Simulation summary

According to r2SCAN meta-GGA, NiCuSn2 in No. 164 has a mean density of states in a window of roughly ±0.2 eV centred on E_F of 0.368 states/eV per atom, an average Fermi velocity of 9.026 10⁵ m/s, a free-carrier plasma energy averaged over all directions of 7.122 eV, an in-plane Drude plasma frequency of 7.654 eV, a Drude plasma energy ħω_p along the c axis of 5.917 eV and a bulk resistivity × MFP, directional mean of 9.538 10⁻¹⁶ Ω m².

According to DFT (PBE), HfZrCO in P3m1 has an atomic volume of 12.5 A^3/atom.

At the DFT (PBEsol) level, famatinite Cu3SbS4 (at 8 GPa) (remark: doubtful) shows a basal-plane resistivity due to electron-phonon scattering at 300 K of 95.79 μΩ-cm, a ρ_c (phonon-limited, 300 K) of 145.1 μΩ-cm, a λ_ep of 0.288 and an electronic mean free path at T = 300 K of 6.715 nm.

At the DFT-LDA level, Li2CN2 (dilithium cyanamide) in No. 139 shows a calculated band gap E_g of 3.43 eV.